{"formula": "ordered Si₀.₂₅Ge₀.₇₅", "sg": "Imm2, #44", "case": "(0 1 0)-oriented surface, d_slab = 6.5 Å, hydrogen termination", "xc": "HSE06", "ionization potential (IP) [eV]": 4.93}
{"formula": "zinc-blende SiC", "case": "(1 1 0)-oriented surface, d_slab = 15.4 Å, hydrogen termination", "xc": "PBE", "electron affinity (EA) [eV]": 3.40}